Computed values

Calculations on ordered Cd0.5Mg0.5O (P3m1) with GGA-PBE yield a density of 4.816 g/cm3, an average nearest-neighbor distance ⟨dNN⟩ of 2.046 angstrom, an a-axis length of 3.438 angstrom, a lattice parameter c of 5.683 angstrom and a mean distance d_avg of the 4 nearest atoms from the O site of 2.120 angstrom. Calculations on Zr2MoN3 (P-3m1) with r²SCAN yield a density of 7.779 g/cm3, an average nearest-neighbor distance ⟨dNN⟩ of 2.238 angstrom, an a-axis length of 3.225 angstrom, a lattice parameter c of 7.594 angstrom and a mean distance d_avg of the 6 nearest atoms from the Zr site of 2.267 angstrom. With LDA, we obtain for Zr3N4 (Fd-3m) a density of 6.022 g/cm3, an average nearest-neighbor distance ⟨dNN⟩ of 2.102 angstrom, an a-axis length of 8.993 angstrom and an average first-shell bond length around the Zr site of 2.152 angstrom. Experiment gives Zr3N4 (cubic (c-Zr3N4), I-43d) a density of 7.15 g/cm³. Calculations on Cu2CdWO4 (I4mm) with r²SCAN yield a density of 6.353 g/cm3, an average nearest-neighbor distance ⟨dNN⟩ of 2.000 angstrom, an a-axis length of 5.617 angstrom, a lattice parameter c of 8.075 angstrom and a mean distance d_avg of the 4 nearest atoms from the W site of 1.891 angstrom. Calculations on TaSn2S6 (P-3m1) with PBE+D3(BJ) yield a density of 5.330 g/cm3, an average nearest-neighbor distance ⟨dNN⟩ of 2.538 angstrom, an a-axis length of 3.555 angstrom, a lattice parameter c of 17.39 angstrom and a mean distance d_avg of the 3 nearest atoms from the S site of 2.538 angstrom. Calculations on zincblende ScN with GGA-PBE yield a density of 3.339 g/cm3, an average nearest-neighbor distance ⟨dNN⟩ of 2.120 angstrom, an a-axis length of 4.895 angstrom and a minimum nearest-neighbour distance for Sc of 2.120 angstrom. In the lab, ScN (cubic, Fm-3m) shows a density of 4.21 g/cm³ (theoretical (fully dense) density). Calculations on InIO3 (P63) with GGA-PBEsol yield a density of 6.359 g/cm3, an average nearest-neighbor distance ⟨dNN⟩ of 2.224 angstrom, an a-axis length of 5.454 angstrom, a lattice parameter c of 5.874 angstrom and a mean distance d_avg of the 6 nearest atoms from the In site of 2.243 angstrom. With PBE+D3(BJ), we obtain for ordered AgGaS0.5Se1.5 (P3m1) a density of 5.480 g/cm3, an average nearest-neighbor distance ⟨dNN⟩ of 2.496 angstrom, an a-axis length of 3.967 angstrom, a lattice parameter c of 13.88 angstrom and a mean distance d_avg of the 4 nearest atoms from the Ag site of 2.464 angstrom. With GGA-PBEsol, we obtain for Hg3Zn3SSe5 (P3m1) a density of 6.770 g/cm3, an average nearest-neighbor distance ⟨dNN⟩ of 2.500 angstrom, an a-axis length of 4.106 angstrom and a mean distance d_avg of the 4 nearest atoms from the Hg site of 2.620 angstrom. Calculations on K5PS4Cl2 (Amm2) with GGA-PBEsol yield a density of 1.964 g/cm3, an average nearest-neighbor distance ⟨dNN⟩ of 2.641 angstrom, an a-axis length of 9.238 angstrom, a lattice parameter b of 10.49 angstrom, a lattice parameter c of 7.421 angstrom and an average first-shell bond length around the K site of 3.085 angstrom. With GGA-PBEsol, we obtain for InGa2Al3N6 (Cm) a density of 5.036 g/cm3, an average nearest-neighbor distance ⟨dNN⟩ of 1.916 angstrom, an a-axis length of 10.59 angstrom, a lattice parameter b of 3.189 angstrom, a lattice parameter c of 9.039 angstrom and a conventional unit cell angle β of 115.1 degrees. Calculations on Ni2FeMo (P4/mmm) with GGA-PBE yield a density of 9.077 g/cm3, an average nearest-neighbor distance ⟨dNN⟩ of 2.538 angstrom, an a-axis length of 2.581 angstrom, a lattice parameter c of 7.395 angstrom and a mean distance d_avg of the 12 nearest atoms from the Mo site of 2.642 angstrom. Calculations on YInN2 (P3m1) with r²SCAN yield a density of 7.054 g/cm3, an average nearest-neighbor distance ⟨dNN⟩ of 2.383 angstrom, an a-axis length of 3.409 angstrom and a lattice parameter c of 16.26 angstrom. With GGA-PBEsol, we obtain for NaGe2 (P-3m1) a density of 4.013 g/cm3, an average nearest-neighbor distance ⟨dNN⟩ of 2.682 angstrom, an a-axis length of 4.007 angstrom, a lattice parameter c of 5.005 angstrom and a mean distance d_avg of the 6 nearest atoms from the Na site of 3.102 angstrom. With GGA-PBE, we obtain for AgMg2InSe4 (Cm) a density of 4.361 g/cm3, an average nearest-neighbor distance ⟨dNN⟩ of 2.593 angstrom, an a-axis length of 14.14 angstrom, a lattice parameter b of 4.287 angstrom, a lattice parameter c of 7.480 angstrom and a conventional unit cell angle β of 99.52 degrees. Calculations on K2BaGeO4 (I-4) (at 6 GPa) with GGA-PBEsol yield a density of 4.342 g/cm3, an average nearest-neighbor distance ⟨dNN⟩ of 2.085 angstrom, a shortest Ge nearest-neighbour distance of 1.765 angstrom, a longest Ge bond length in the first coordination shell of 1.765 angstrom and a relative volume change of -15.61 %. Calculations on HAuO2 (Pmn21) with GGA-PBE yield a density of 7.245 g/cm3, an average nearest-neighbor distance ⟨dNN⟩ of 1.396 angstrom, an a-axis length of 3.084 angstrom, a lattice parameter b of 4.572 angstrom, a lattice parameter c of 7.476 angstrom and a mean distance d_avg of the 6 nearest atoms from the Au site of 2.230 angstrom. With GGA-PBE, we obtain for Ta7W (Im-3m) (+4.5% biaxial strain in the (001) plane) a density of 16.28 g/cm3, an average nearest-neighbor distance ⟨dNN⟩ of 2.892 angstrom, a shortest Ta nearest-neighbour distance of 2.892 angstrom, a longest Ta bond length in the first coordination shell of 2.892 angstrom and an out-of-plane strain normal to (001) of -5.387 %. With r²SCAN, we obtain for Ga2AlSbAs2 (Cm) a density of 4.893 g/cm3, an average nearest-neighbor distance ⟨dNN⟩ of 2.487 angstrom, an a-axis length of 13.67 angstrom, a lattice parameter b of 4.123 angstrom, a lattice parameter c of 5.828 angstrom and a conventional unit cell angle β of 115.1 degrees. Calculations on ordered Si0.75Ge0.25O2 (C2/m) with GGA-PBEsol yield a density of 4.815 g/cm3, an average nearest-neighbor distance ⟨dNN⟩ of 1.775 angstrom, an a-axis length of 8.472 angstrom, a lattice parameter b of 5.460 angstrom, a lattice parameter c of 4.248 angstrom and a conventional unit cell angle β of 90.45 degrees. Calculations on LaTaO4 (I-4m2) with GGA-PBE yield a density of 6.454 g/cm3, an average nearest-neighbor distance ⟨dNN⟩ of 2.052 angstrom, an a-axis length of 4.051 angstrom, a lattice parameter c of 12.04 angstrom and a mean distance d_avg of the 4 nearest atoms from the La site of 2.268 angstrom. Calculations on Sr2HfGeO6 (Fm-3m) with r²SCAN yield a density of 7.057 g/cm3, an average nearest-neighbor distance ⟨dNN⟩ of 2.091 angstrom, an a-axis length of 7.893 angstrom and a mean distance d_avg of the 6 nearest atoms from the Ge site of 1.897 angstrom. Calculations on Bi2ScAlO6 (R3) with GGA-PBEsol yield a density of 7.947 g/cm3, an average nearest-neighbor distance ⟨dNN⟩ of 2.018 angstrom, an a-axis length of 5.542 angstrom, a lattice parameter c of 13.80 angstrom and a mean distance d_avg of the 6 nearest atoms from the Sc site of 2.099 angstrom. With GGA-PBE, we obtain for Mn3IrC (P-4m2) a density of 10.73 g/cm3, an average nearest-neighbor distance ⟨dNN⟩ of 2.069 angstrom, an a-axis length of 3.836 angstrom, a lattice parameter c of 3.881 angstrom and a mean distance d_avg of the 6 nearest atoms from the C site of 1.928 angstrom.